First-principles data

According to HSE06-D3(BJ)//r2SCAN+rVV10, the reaction O-Si(SiCl3)Cl2* + H2O → O-Si(SiCl3)Cl(OH)* + HCl (co-reactant's ligand exchange; following O-H* + Si2Cl6 → O-Si(SiCl3)Cl2* + HCl; the grafted Si is bonded to one O of the surface; SiCl3 = trichlorosilyl) on OH-covered a-SiO2 with 4.1 OH nm⁻² (1.45 nm² simulation cell) (remark: r2SCAN+rVV10 missed its lab check on barriers; a higher saddle may lie on the way; one patch of a glass that a learned potential made) has a transition-state energy relative to the adsorbed state of 0.62 eV, a transition-state energy relative to the separated reactants of 0.14 eV and an E_a,rev (from adsorbed products) of 0.61 eV.

At the RPBE//r2SCAN+rVV10 level, the etch step (*Si)2SiBr2 + Br(g) → (*Si)SiBr3 + *Si• (Br• breaking the Si-Si back bond; once the site has reacted with 1 Br2) on (2×1) Si(100) with Br on every dimer atom, one each (in-plane supercell area: 1.18 nm2) (remark: r2SCAN+rVV10 missed its lab check on barriers; a barrierless path may exist; a lower path may exist; includes the strain of a crowded layer; its electronic state is in doubt; one ligand starts as a bridge to another atom; other bonds change too; semilocal DFT tends to lower or remove radicals' barriers; the saddle covers only part of the step) shows a ΔE‡ relative to the adsorbed state of 0.92 eV.